Ge2SiN4 (Cc, monoclinic); SevenNet-0 (machine-learned potential); formation energy: -0.38 eV/atom